First-principles data

Calculations on supported Zn_5 cluster on bare β-phase Si3N4(0001) (most stable structure located, not reacted with the substrate) with rev-vdW-DF2 (remark: the same calculation in r2SCAN+rVV10 missed its lab check; the intact adatom is only metastable; the surface is metastable, as it has a lower form) yield an energy gain per atom on clustering of isolated adatoms (positive if clustering is favorable) of 0.15 eV and an adatom detachment energy (one atom, final state an isolated adatom) of 0.20 eV. With DFT (PBEsol), we obtain for Bi_2 on bare Si(100)-p(2×2) with tilted (buckled) dimers (most stable structure located, not reacted with the substrate) (remark: the same calculation in r2SCAN+rVV10 missed its lab check) an energy gain per atom on clustering of isolated adatoms (positive if clustering is favorable) of 0.83 eV, an adatom detachment energy (one atom, final state an isolated adatom) of 1.65 eV and an average energy per atom needed to remove all atoms of the cluster from the surface to vacuum as free atoms of 3.70 eV.